crystal	space group	case	method	remark	result
GeSe2 (germanium diselenide)	I-42d	(110) face, film 12.8 angstroms in thickness	PBE	-	mean distance to the closest neighbouring atom 2.346 Å; slab thickness between the outermost nuclei 12.94 Å; minimum nearest-neighbour distance 2.178 Å
ordered Zr0.2Ti0.8N	I4/m	-	PET-OMat-S (machine-learned potential)	-	GH 141.5 GPa; VRH-averaged elastic modulus E 358.5 GPa; C11 474.9 GPa; C12 151.8 GPa; C13 138.3 GPa; C33 501.8 GPa
PtSTe	P3m1	(11-20) surface, 9.6 Å film	RPBE	doubtful	electronic DOS in a window of about ±0.2 eV centered on the Fermi energy 0.317 states/eV per atom
WReSe4	Cm	sheet, 2 layers thick	optB88-vdW	-	WF 4.30 eV
L11 PtCu(10-10)	-	film 3.9 angstroms in thickness	PBE	-	E_surf 1.73 J m⁻²
Cd3Hg3S3TeSe2	P31m	-	PET-OMAD-S (machine-learned potential)	-	incompressibility 52 GPa
TaNbSe2Te2	Cm	sheet, 1 layer	LDA	doubtful: it includes the strain energy of another functional's geometry	ΔHf -0.57 eV/atom
ordered W0.5Mo0.5Ge0.5Si1.5	Amm2	-	r2SCAN	-	electronic DOS in a window of about ±0.4 eV centered on the Fermi energy 0.128 states/eV per atom
LiSbSe2	-	S on the Se site (6-fold site) in a sheet, site fraction 1/16	PBE	-	EA 4.33 eV
Ge7C	P3m1	neutral C self-interstitial, periodic cell with 32 atoms	PBEsol	-	electronic DOS in a window of about ±0.4 eV centered on the Fermi energy 0.168 states/eV per atom
Co2AlSi2	P-3m1	Ga on the Al site, site fraction 1/6	PW91	doubtful: it includes the strain energy of another functional's geometry	substitution energy 0.72 eV
ordered Hg0.5Zn0.5S0.875Se0.125	P3m1	-	BLYP+D3(BJ)	-	computed widest DOS gap near the Fermi level EF 0.230 eV; computed gap between the highest occupied and lowest unoccupied levels 0.230 eV
CrAs (chromium arsenide)	Pnma	(010) face, film 3.6 angstroms in thickness	PBE	-	electronic DOS in a window of about ±0.4 eV centered on the Fermi energy 0.615 states/eV per atom; near-EF spin polarization 31.72 %; largest atomic spin magnetic moment 2.607 Bohr magnetons
ordered W0.5Mo0.5Se1.5Te0.5	Imm2	neutral vacancy on the W sublattice (next to 2 Se and 4 Te), vs. pure elements, 24 atoms/cell	PBE+D3(BJ)	-	formation enthalpy 3.01 eV
scheelite hafnium germanate(001)	-	film 10.6 angstroms in thickness	PBEsol	-	computed lowest direct bandgap 3.752 eV
Sc4Co7Ge6	Im-3m	neutral antisite Sc on the Co sublattice (6-fold site), periodic cell with 34 atoms	LDA	-	mean radial shift ⟨Δr⟩ of the defect's first neighbours (negative if inward) 0.126 Å; maximum displacement of a host atom from its unrelaxed position 0.126 Å
HfWN2	P-6m2	O on the N site, site fraction 1/18	WC	-	electronic DOS in a window of about ±0.4 eV centered on the Fermi energy 0.406 states/eV per atom
Bi2Sb2SeSTe4	-	Sn substituting for Sb (site 2 of 2) in a sheet, 1 in 4	MACE-MPA-0 (machine-learned potential)	-	substitution energy -0.25 eV
vacancy-ordered double perovskite cesium hexabromostannate	-	-	r2SCAN	-	ΔHf -1.57 eV/atom
ordered SrHf0.5Zr0.5O3	P4/mbm	-	PBEsol	-	crystal density 6.610 g/cm^3; mean distance to the closest neighbouring atom 2.175 Å; lattice parameter a 5.725 Å; c 8.292 Å; mean interatomic distance between zirconium and its 6 nearest neighbouring atoms 2.084 Å
PtCu3(100)	P2/m	film 4.2 angstroms in thickness	LDA	-	E_surf 2.36 J m⁻²
Li5TiP3	P-1	neutral antisite Li on the Ti sublattice, periodic cell with 36 atoms	PBEsol	-	mean radial shift ⟨Δr⟩ of the defect's first neighbours (negative if inward) 0.212 Å; maximum displacement of a host atom from its unrelaxed position 0.236 Å
NbWCo4	F-43m	-	PBEsol	-	lattice parameter a 6.586 Å
Sn4Si4C5Ge3	Pm	-	LDA	-	electronic DOS in a window of about ±0.4 eV centered on the Fermi energy 0.149 states/eV per atom
AuSb2	Pa-3	As substituting for Sb, 1 in 16	optB88-vdW	-	electronic DOS in a window of about ±0.4 eV centered on the Fermi energy 0.424 states/eV per atom
AgCuS2(010)	P21/c	film 4.8 angstroms in thickness	PBEsol	-	electronic DOS in a window of about ±0.2 eV centered on the Fermi energy 0.722 states/eV per atom
AlBN2	P-4m2	Pb on the Al site, site fraction 1/8	PBEsol	-	total magnetic moment per cell 0.999 Bohr magnetons; largest atomic spin magnetic moment 0.137 Bohr magnetons
Ta2WSi6	C222	(001) surface, 13.1 Å film	PBEsol	-	electronic DOS in a window of about ±0.2 eV centered on the Fermi energy 0.599 states/eV per atom
RhIr3O8	P2/m	neutral N interstitial defect, periodic cell with 24 atoms	r2SCAN	-	electronic DOS in a window of about ±0.4 eV centered on the Fermi energy 0.449 states/eV per atom
ordered Mg0.6Zn0.4O	Immm	-	LDA	-	computed band gap 2.59 eV
BiCrS2Br2	Pmm2	sheet, 1 layer	vdW-DF2	-	near-EF spin polarization 99.95 %; largest atomic spin magnetic moment 3.141 Bohr magnetons
Ag2GaSn(11-20)	P-6m2	film 8.1 angstroms in thickness	r2SCAN	doubtful	electronic DOS in a window of about ±0.2 eV centered on the Fermi energy 0.406 states/eV per atom